{"compound": "interstitial F atom in a symmetric Ru(0001)/amorphous Al2O3/Ru(0001) structure", "system": "in the electrode, 3.5 Å from interface 2, 10.5×10¹³ cm⁻²", "method": "LAK", "remark": "one site in one model; only its sign was checked against measurements", "electron barrier shift (positive for an increase in effective work function) [eV]": -0.06}